Simulation summary

orthorhombic Na2LiTlI4 (Cmmm) by DFT (PBEsol) -> hole mass (harmonic mean over directions) 0.789 m_e, shear modulus (Hill average) 8.79 GPa, Young's modulus (Hill average) 22.78 GPa, highest zone-centre vibration of the computed cell 200.0 cm⁻¹, Poisson's ratio (Hill average) 0.296, longitudinal speed of sound in a polycrystal 2.508 km/s
tetragonal MnGa2Se4 (manganese selenogallate) (I-42m) by DFT-LDA (remark: doubtful: it includes the strain energy of another functional's geometry) -> formation energy -0.4 eV per atom
orthorhombic CoSi (cobalt monosilicide) (Pnma), -2.4% biaxial strain parallel to (001) by MACE-MPA-0 (machine-learned potential) -> lowest optical phonon at the zone centre (negative if imaginary) 149.0 cm⁻¹
rhombohedral MgSe2 (R-3m), +1.2% biaxial strain parallel to (0001) by AM05 -> density of states within about 0.2 eV of the Fermi level 0.100 states/eV per atom, energy relative to the unstrained cell 1.820 meV/atom, mean in-plane stress, positive in tension 1.012 GPa
triclinic Cu2Al2S2TeSe (P1) by mTASK -> mean electron effective mass 0.31 electron masses
rhombohedral BaPbI (R-3m) by r2SCAN+D3(BJ) -> lattice constant a 4.960 Å, lattice constant c 37.04 Å, density 5.952 g/cm³, mean distance to the nearest neighbour 3.317 Å, shortest distance from Ba to its first shell of neighbours 3.419 Å, longest distance from Ba to its first shell of neighbours 3.534 Å
orthorhombic La2Rh2Sb (Immm) by DFT (PBEsol) -> resistivity at 300 K 53 μΩ cm
tetragonal Ti2Pt3 (I4/mmm) by DFT (r2SCAN) -> lowest optical phonon at the zone centre (negative if imaginary) 61.59 cm⁻¹
B-type scandium sesquioxide (C2/m), ε = +1.5% along [001], all other strain components zero by DFT (PBEsol) -> energy relative to the unstrained cell 2.748 meV/atom, uniaxial stress, positive in tension 5.274 GPa
AuCuGa2O4 (P-6m2), at 4 GPa by hybrid DFT (HSE06) -> calculated band gap 1.5 eV
orthorhombic FrK4Br5 (Immm), +1.2% [010] uniaxial strain by DFT (r2SCAN) -> lattice constant a 4.750 Å, lattice constant b 6.979 Å, lattice constant c 24.11 Å, density 3.237 g/cm³, mean distance to the nearest neighbour 3.313 Å, shortest distance from Fr to its first shell of neighbours 3.490 Å
orthorhombic MoAlB4 (Immm) by DFT (PBEsol) -> density of states within about 0.2 eV of the Fermi level 0.304 states/eV per atom, shear modulus (Hill average) 165.6 GPa, Young's modulus (Hill average) 408.6 GPa, Drude plasma energy (mean over directions) 5.393 eV, resistivity times mean free path, ρλ (mean over directions) 10.24 10⁻¹⁶ Ω m², Poisson's ratio (Hill average) 0.233